Simulation summary

Formula & Space group & Functional & Remark & top zone-centre optical mode [1/cm] \\
\hline
InGa₂As₃ (indium gallium arsenide) & Imm2 & MACE-MPA-0 (machine-learned potential) & without LO-TO splitting & 243 \\